{"compound": "BaPbTe2", "space_group": "R3m", "method": "DFT-LDA", "remark": "doubtful: it includes the strain energy of another functional's geometry", "energy of formation [eV/atom]": -0.97}